Computed values

formula & theory & remark & valence offset (film less substrate) [eV] & conduction offset (film less substrate) [eV] \\
\hline
LaInO3(100)/BaSrTi2O6(100) [perovskite (110)] heterointerface & r²SCAN+rVV10 with HSE06 band edges & - & -0.243 & 0.802 \\
Ag2O3(010)/Y3TaO7(010) heterointerface & r²SCAN+rVV10 with HSE06 band edges & - & -0.421 & -3.79 \\
RbLaO2(10-14)/YPtSb(110) heterointerface & r²SCAN+rVV10 with HSE06 band edges & - & -3.76 & 0.340 \\
TiCoSb(110)/Cs2PtCl6(110) heterointerface & r²SCAN+rVV10 with HSE06 band edges & - & 2.07 & 0.316 \\
GeSe(001)/Sb2Te3(0001) heterointerface & r²SCAN+rVV10 with HSE06 band edges & - & 0.00725 & 1.13 \\
KH(100)/Bi2Al4O9(001) heterointerface & r²SCAN+rVV10 with HSE06 band edges & - & 0.751 & 1.40 \\
HfS2(0001)/CrSBr(001) heterointerface & r²SCAN+rVV10 with HSE06 band edges & - & 0.156 & 0.269 \\
Te(10-10)/KCl(100) heterointerface & r²SCAN+rVV10 with HSE06 band edges & - & 2.87 & -3.31 \\
RbLuO2(0001)/RbTbS2(0001) heterointerface, lattice match 2 & r²SCAN+rVV10 with HSE06 band edges & 4f levels left out & -0.298 & 1.75 \\
GaGeTe(0001)/trigonal La2O3(0001) heterointerface, lattice match 3 & r²SCAN+rVV10 with HSE06 band edges & - & 1.84 & -2.63 \\
AlPO4(10-10)/InGaZnO4(11-20) heterointerface & r²SCAN+rVV10 with HSE06 band edges & - & -1.26 & 3.59 \\
F-43m GaP(110) on Ia-3 Gd2O3(110) & r²SCAN+rVV10 with HSE06 band edges & 4f levels left out & 2.93 & -0.246 \\